1. adsorbed AsH3 on a dried amorphous SiO2 surface having strained, exposed Si atoms and 1.4 free OH groups per nm², coverage 0.69 per nm², intact: RPBE-D3//r2SCAN+rVV10 (remark: the same calculation in r2SCAN+rVV10 missed its lab check; one small patch, and a learned potential made the glass; the surface is metastable, as it has a lower form) binding energy to the surface (negative if bound) -0.35 eV